First-principles data

CoAg3C6P6 in P-31m, trigonal | GGA-PBEsol | hole effective mass (harmonic mean over directions): 1.482 m_e
V-Rh compound V7Rh in Im-3m, cubic | MACE-MPA-0 (machine-learned potential) | B_0: 201 GPa
Mn-Al-In compound MnAlIn in Imma, orthorhombic | GGA-PBEsol (remark: not the ground state) | energy of mixing ΔE_mix (reference states: MnAl2 and MnIn2, both in space group P4/mmm): 66.43 meV/atom | Poisson's ratio ν_H in the Hill approximation: 0.198 | polycrystalline longitudinal elastic wave velocity v_l: 5.258 km/s | speed of sound (shear waves, polycrystal): 3.226 km/s | Debye temperature Θ_D from the average sound velocity: 405.2 K
Sn5GeSi3C in Cm, monoclinic, under biaxial strain of -1.5% in the (001) plane | HSE12 | atomic volume: 24.1 Å³ per atom
barium platinum hydride Ba2PtH4 in I4/mmm, tetragonal, cell parameters taken from Sr2PtH4 | LDA | theoretical electronic band gap: 1.39 eV
rubidium sodium zinc fluoride Rb2NaZnF6 in Fm-3m, cubic | GGA-PBEsol (remark: without LO-TO splitting) | highest optical phonon frequency at Γ: 442 cm-1
BaSF6 in C2, monoclinic | LDA | theoretical electronic band gap: 4.33 eV
gallium aluminum oxide GaAlO3 in R3m, rhombohedral, under 1.5 GPa pressure | r2SCAN+D3(BJ) | atomic volume: 9.7 Å³ per atom
ordered Sn0.5Ge0.5 in P-3m1, trigonal | r²SCAN | near-Fermi-level density of states (DOS, window half-width ≈ 0.2 eV): 0.188 states/eV per atom | average electron speed at the Fermi level: 4.432 10⁵ m/s | unscreened plasma energy averaged over polarisation directions: 2.191 eV | free-carrier plasma energy in the ab plane: 2.482 eV | intraband plasma energy for polarisation parallel to the c axis: 1.440 eV | (ρλ)_avg over directions: 57.46 10⁻¹⁶ Ω m²
scandium copper gallium oxide ScCu2GaO4 in P-3m1, trigonal, under biaxial strain of +0.75% in the (0001) plane | HSE | theoretical smallest direct gap: 3.539 eV
silver lanthanum arsenide Ag2LaAs2 in P-3m1, trigonal | SevenNet-l3i5 (machine-learned potential) | heat of formation: -0.62 eV/atom
AuLi2Zn in F-43m | GGA-PBEsol | atomic volume: 14.4 Å³ per atom
barium silver gold oxide Ba2AgAuO4 in C2/m, monoclinic | r²SCAN | average bond length from Ba to its 6 closest atoms: 2.723 Å
lithium magnesium bismuth oxide Li3Mg2BiO6 in C2/m, monoclinic | GGA-PBEsol | isotropic shear modulus μ (Hill approximation): 59.32 GPa | Young's modulus (Voigt–Reuss–Hill average): 148.1 GPa | Poisson's ratio ν_H in the Hill approximation: 0.248 | polycrystalline longitudinal elastic wave velocity v_l: 5.839 km/s | speed of sound (shear waves, polycrystal): 3.379 km/s
ordered BeSn0.5Ge0.5P2 in I-4, tetragonal | PET-OMat-S+D3(BJ) (machine-learned potential) | B_0: 83 GPa
Ru-Cu compound RuCu8 in I4/mmm, tetragonal | LDA (remark: doubtful: it includes the strain energy of another functional's geometry) | heat of formation: 0.15 eV/atom
Pd-Cu-Sn compound PdCu2Sn4 in R-3m, rhombohedral | BEEF-vdW | near-Fermi-level density of states (DOS, window half-width ≈ 0.2 eV): 0.403 states/eV per atom
Sn3NbS2Se3 in P3m1, trigonal | rVV10 | elastic constant C33: 37.26 GPa | elastic constant C44: 7.04 GPa | Poisson's ratio ν_H in the Hill approximation: 0.329
barium palladium arsenide BaPdAs in P-6m2, hexagonal | r2SCAN+rVV10 | heat of formation: -1.07 eV/atom
Rb2CdF2Br2 in I4/mmm | HSE (remark: without LO-TO splitting) | highest optical phonon frequency at Γ: 237 cm-1
NbTa2Ge2Si4 in C222, orthorhombic | r2SCAN+SOC | near-Fermi-level density of states (DOS, window half-width ≈ 0.2 eV): 0.340 states/eV per atom
scheelite-type CaMoO4 in I4_1/a, tetragonal, +1.5% [110] uniaxial strain | HSE | c-axis lattice parameter: 11.42 Å | crystal density: 4.196 g/cc | average nearest-neighbor distance ⟨d_NN⟩: 1.878 Å | shortest Mo–neighbor distance in the first coordination shell: 1.762 Å | longest Mo–neighbour distance in the first coordination sphere: 1.765 Å | mean transverse strain ε_trans: -0.436 %; vs experimental value: unstrained CaMoO4 (powellite, I41/a): density = 4.23 g/cm³; unstrained CaMoO4 (scheelite, I41/a): a = 5.226, c = 11.43 Å (298 K, X-ray diffraction)
Ga4BP5 in I-4, tetragonal | HSE | theoretical smallest direct gap: 2.724 eV
Ba2SeF2 in I4/mmm, tetragonal | GGA-PBEsol | atomic volume: 23.5 Å³ per atom